Relaxed structures from a DFT study of one impact of a neutral 25 eV Ar atom on initially bare Si(100), with buckled dimers (p(2×2)), after adding 13.5 Cl per nm²; incident along the normal, on a line that passes 1.76 Å from Cl 2.7 Å below the top and 1.50 Å from Si 7.7 Å below the top

They can include metastable forms, forms that only their symmetry keeps from distorting, and reference structures, such as a clean host or a free molecule. Many lattices were held, and may come from another functional. Learned potentials proposed many of the starting structures, and made any amorphous part.

A slab (32 Cl, 32 H and 112 Si atoms), relaxed in r2SCAN with the first 64 atoms held:
176
Lattice="10.8715 10.8715 0 -10.8715 10.8715 0 0 0 28.7" pbc="T T F"
H -1.903 3.509 2
H 3.515 3.532 2.007
H -0.791 4.621 2
H 4.622 4.638 2.007
H -4.622 6.233 2.007
H 0.791 6.251 2
H -3.515 7.339 2.007
H 1.903 7.362 2
H -7.338 8.945 2
H 3.533 8.945 2
H -1.92 8.968 2.007
H 8.951 8.968 2.007
H -6.227 10.056 2
H -0.814 10.074 2.007
H 4.644 10.056 2
H 10.057 10.074 2.007
H -10.057 11.669 2.007
H -4.644 11.687 2
H 0.814 11.669 2.007
H 6.227 11.687 2
H -8.951 12.775 2.007
H -3.533 12.798 2
H 1.92 12.775 2.007
H 7.338 12.798 2
H -1.903 14.381 2
H 3.515 14.404 2.007
H -0.791 15.492 2
H 4.621 15.51 2.007
H -4.622 17.105 2.007
H 0.791 17.123 2
H -3.515 18.211 2.007
H 1.903 18.234 2
Si 0 0 2.928
Si -2.718 2.718 2.928
Si 2.718 2.718 2.928
Si -5.436 5.436 2.928
Si 0 5.436 2.928
Si 5.436 5.436 2.928
Si -8.154 8.154 2.928
Si -2.718 8.154 2.928
Si 2.718 8.154 2.928
Si 8.154 8.154 2.928
Si -5.436 10.872 2.928
Si 0 10.872 2.928
Si 5.436 10.872 2.928
Si -2.718 13.589 2.928
Si 2.718 13.589 2.928
Si 0 16.307 2.928
Si -1.359 1.359 4.287
Si -4.077 4.077 4.287
Si 1.359 4.077 4.287
Si -6.795 6.795 4.287
Si -1.359 6.795 4.287
Si 4.077 6.795 4.287
Si -9.513 9.513 4.287
Si -4.077 9.513 4.287
Si 1.359 9.513 4.287
Si 6.795 9.513 4.287
Si -6.795 12.231 4.287
Si -1.359 12.231 4.287
Si 4.077 12.231 4.287
Si -4.077 14.948 4.287
Si 1.359 14.948 4.287
Si -1.359 17.666 4.287
Si -0.043 2.761 5.597
Si -5.452 8.169 5.564
Si 5.42 8.17 5.564
Si -8.171 10.889 5.616
Si 2.701 10.889 5.616
Si -0.043 13.632 5.597
Si -2.707 5.425 5.668
Si 2.709 5.435 5.69
Si 0.024 8.121 5.651
Si -2.717 10.88 5.689
Si 8.155 10.88 5.689
Si -5.403 13.566 5.651
Si 5.468 13.566 5.651
Si -2.707 16.296 5.668
Si 2.709 16.306 5.69
Si 0.024 18.993 5.651
Si 1.306 1.413 6.89
Si -4.118 6.836 6.902
Si 6.753 6.836 6.902
Si -6.786 9.504 6.914
Si 4.085 9.504 6.914
Si 1.306 12.284 6.89
Si -1.325 9.479 6.99
Si -6.761 14.915 6.99
Si 4.11 14.915 6.99
Si -1.325 20.351 6.99
Si -1.339 4.056 7.072
Si 1.322 6.771 7.11
Si -4.053 12.268 7.11
Si 6.819 12.268 7.11
Si -1.339 14.928 7.072
Si 1.322 17.643 7.11
Si -5.399 5.446 8.272
Si -2.727 8.116 8.272
Si -8.103 8.175 8.338
Si 2.768 8.175 8.338
Si -5.457 10.821 8.337
Si 5.415 10.821 8.337
Si -10.83 10.891 8.277
Si 0.041 10.891 8.277
Si -8.173 13.549 8.278
Si 2.699 13.549 8.278
Si -5.398 16.317 8.272
Si -2.727 18.988 8.272
Si -2.643 2.724 8.541
Si -0.006 5.362 8.54
Si -2.643 13.595 8.541
Si -0.006 16.233 8.54
Si -9.006 10.025 9.449
Si 1.866 10.025 9.449
Si -7.306 11.723 9.448
Si 3.565 11.723 9.448
Si -3.626 4.643 9.582
Si -1.926 6.344 9.582
Si -6.74 6.791 9.627
Si 4.132 6.791 9.627
Si -4.071 9.459 9.626
Si 6.801 9.459 9.626
Si -3.626 15.515 9.582
Si -1.926 17.215 9.582
Si -1.228 1.252 9.819
Si 1.467 3.948 9.818
Si -1.228 12.123 9.819
Si 1.467 14.819 9.818
Si -5.109 7.829 10.932
Si 5.763 7.829 10.932
Si 2.821 5.454 11.014
Si -2.734 10.769 11.014
Si 8.138 10.769 11.014
Si 2.821 16.325 11.014
Si 0.17 2.55 11.23
Si 0.17 13.421 11.23
Si -3.436 6.153 11.412
Cl -9.564 9.826 11.428
Cl 1.308 9.826 11.428
Cl -7.105 12.279 11.427
Cl 3.767 12.28 11.427
Si -3.436 17.024 11.412
Cl -1.222 3.938 11.94
Cl -1.222 14.81 11.94
Cl 1.492 6.58 12.098
Cl -3.861 12.096 12.099
Cl 7.01 12.096 12.099
Cl 1.492 17.452 12.099
Cl 4.178 4.643 12.339
Cl -1.926 9.409 12.337
Cl 8.946 9.409 12.337
Cl 4.178 15.515 12.339
Cl -6.053 8.776 12.503
Cl 4.819 8.776 12.503
Si 0.813 1.911 13.483
Si 0.813 12.782 13.483
Si -3.169 5.883 13.78
Si -3.169 16.754 13.78
Cl -1.005 1.347 14.27
Cl 1.357 3.735 14.273
Cl -1.005 12.219 14.27
Cl 1.357 14.606 14.273
Cl -3.63 3.988 14.375
Cl -1.276 6.35 14.378
Cl -3.63 14.86 14.375
Cl -1.276 17.222 14.377
Cl -8.983 9.397 14.661
Cl 1.888 9.397 14.661
Cl -6.662 11.778 14.668
Cl 4.209 11.778 14.668
Cl -4.405 7.115 14.827
Cl 6.467 7.115 14.827
Si -8.657 11.4 14.818
Si 2.215 11.4 14.818
Cl -9.223 11.942 16.704
Cl 1.649 11.942 16.704
